Calculated properties

| Formula | Space group | Theory | Remark | Result | experiment |
|---|---|---|---|---|---|
| RuRhAl2 | P4/mmm | PET-OMat-S (machine-learned potential) | - | elastic constant C44 109.8 GPa; Poisson's ratio (Hill average) 0.265; longitudinal speed of sound in a polycrystal 6.498 km/s; transverse speed of sound in a polycrystal 3.674 km/s; elastic Debye temperature 510.6 K | - |
| Cd4HgSe5 | I-4m2 | PET-MAD-S 1.6 (machine-learned potential) | - | elastic constant C44 21.20 GPa; Poisson's ratio (Hill average) 0.361; longitudinal speed of sound in a polycrystal 3.352 km/s; transverse speed of sound in a polycrystal 1.562 km/s; elastic Debye temperature 170.4 K | - |
| Y2Sc3N5 | R-3m | PET-OMat-S+D3(BJ) (machine-learned potential) | - | elastic constant C44 141.6 GPa; Poisson's ratio (Hill average) 0.196; longitudinal speed of sound in a polycrystal 8.487 km/s; transverse speed of sound in a polycrystal 5.221 km/s; elastic Debye temperature 739.8 K | - |
| rutile cobalt(II) fluoride | - | CHGNet 0.3.0 (machine-learned potential) | - | elastic constant C44 21.26 GPa; Poisson's ratio (Hill average) 0.368 | Poisson's ratio 0.347 (rutile, 298 K, Hill average from single-crystal elastic constants, ultrasonic pulse) |
| Mg2SSe | P3m1 | MACE-MPA-0 (machine-learned potential) | - | elastic constant C44 17.42 GPa; Poisson's ratio (Hill average) 0.345; longitudinal speed of sound in a polycrystal 5.205 km/s; transverse speed of sound in a polycrystal 2.529 km/s; elastic Debye temperature 288.7 K | - |
| Ga2AlAs2Sb | I-4m2 | PET-MAD-S 1.6 (machine-learned potential) | - | elastic constant C44 49.18 GPa; Poisson's ratio (Hill average) 0.247; Vickers hardness (empirical estimate) 5.678 GPa; longitudinal speed of sound in a polycrystal 4.786 km/s; transverse speed of sound in a polycrystal 2.773 km/s; elastic Debye temperature 314.2 K | - |
| CoCuNiSn | F-43m | GGA-PBEsol | - | elastic constant C44 97.52 GPa | - |
| Fe4CoNi3 | P4mm | MEAM (force field) | - | elastic constant C44 82.33 GPa; Poisson's ratio (Hill average) 0.353; longitudinal speed of sound in a polycrystal 5.593 km/s; transverse speed of sound in a polycrystal 2.664 km/s; elastic Debye temperature 395.8 K | - |
| Sc2GaN3 | P-3m1 | SevenNet-l3i5 (machine-learned potential) | - | elastic constant C44 68.09 GPa; Poisson's ratio (Hill average) 0.318; longitudinal speed of sound in a polycrystal 7.617 km/s; transverse speed of sound in a polycrystal 3.934 km/s; elastic Debye temperature 590.6 K | - |
| wurtzite indium arsenide | - | LDA | doubtful | elastic constant C44 22.45 GPa; Poisson's ratio (Hill average) 0.311; Vickers hardness (empirical estimate) 3.997 GPa; longitudinal speed of sound in a polycrystal 4.081 km/s; transverse speed of sound in a polycrystal 2.137 km/s; elastic Debye temperature 236.7 K | InAs (F-43m): Poisson's ratio 0.28 (polycrystal), longitudinal speed of sound 4.2 km/s, transverse speed of sound 2.35 km/s; InAs (sphalerite, F-43m): Vickers hardness 3.3 GPa, Debye temperature 249 K |
| AuAg2In | P-6m2 | MACE-MPA-0 (machine-learned potential) | - | elastic constant C44 22.37 GPa; Poisson's ratio (Hill average) 0.392; longitudinal speed of sound in a polycrystal 2.928 km/s; transverse speed of sound in a polycrystal 1.235 km/s; elastic Debye temperature 154.3 K | - |
| Al2NP | P3m1 | GGA-PBE | - | elastic constant C44 51.98 GPa; Poisson's ratio (Hill average) 0.277; Vickers hardness (empirical estimate) 8.780 GPa; longitudinal speed of sound in a polycrystal 8.370 km/s; transverse speed of sound in a polycrystal 4.646 km/s; elastic Debye temperature 621.3 K | - |